DFT results

Calculations on LiMg<sub>2</sub>Sn (Cm) (+1.5% shear strain between [100] and [010]) with PET-MAD-S 1.6 (machine-learned potential) (remark: doubtful: it relaxed to a cell whose proportions differ from the given one's by over 8%) yield an elastic strain energy of 0.185 meV atom⁻¹ and a shear stress of 0.181 GPa.
With Stillinger-Weber (force field), we obtain for wurtzite cadmium sulphide (P6<sub>3</sub>mc) (-1.2% biaxial strain in the (0001) plane) an elastic strain energy of 3.152 meV atom⁻¹ and an average in-plane stress (tensile positive) of -1.724 GPa.
With r2SCAN meta-GGA, we obtain for GaAlO<sub>3</sub> (R32) (-3.6% biaxial strain in the (10-10) plane) an elastic strain energy of 35.79 meV atom⁻¹ and an average in-plane stress (tensile positive) of -18.10 GPa.
With GGA-PBE, we obtain for GaAl<sub>2</sub>B<sub>2</sub>N<sub>5</sub> (R3m) (-3.6% uniaxial strain along [0001]) an elastic strain energy of 21.35 meV atom⁻¹ and a uniaxial stress (tension positive) of -20.80 GPa.
Calculations on CaCu5-type YCu<sub>5</sub> (P6/mmm) (-1.5% biaxial strain in the (0001) plane, other dimensions held) with GGA-PBEsol yield an elastic strain energy of 6.167 meV atom⁻¹ and an average in-plane stress (tensile positive) of -4.436 GPa.
With PET-OMAD-S (machine-learned potential), we obtain for Hf3Zr2N5 (R-3m) (-2% uniaxial strain along [1-100]) an elastic strain energy of 4.664 meV atom⁻¹ and a uniaxial stress (tension positive) of -6.432 GPa.
Calculations on ScIn2GaO6 (R3) (+2% uniaxial strain along [1-100], other dimensions held) with GGA-PBEsol yield an elastic strain energy of 4.077 meV atom⁻¹ and a uniaxial stress (tension positive) of 6.007 GPa.
With DFT-LDA, we obtain for NiPt (P-6m2) (+1.2% uniaxial strain along [0001]) (remark: doubtful) an elastic strain energy of 1.692 meV atom⁻¹.